HSE06 gives interstitial-type O defect near the boundary of non-crystalline HfO2 on non-crystalline In2O3 (inside the amorphous In2O3 film, 6.8 Å off interface 1, +2 state bonded to 1 indium and 2 oxygen, -2 state bonded to 4 indium) (remark: one site in one model; one charge is only metastable; the glass itself may hold the carrier; includes a wider rearrangement of the stack; the defect moves or rebonds away from this site; not converged with the cell's size; its depth differs with its charge; this method missed its lab check) a transition level above valence band of amorphous In2O3 (0/-1) of 2.91 eV, a transition level below conduction band of amorphous In2O3 (0/-1) of -0.88 eV, a transition level above valence band of amorphous HfO2 (0/-1) of 3.15 eV and a transition level below conduction band of amorphous HfO2 (0/-1) of 2.41 eV.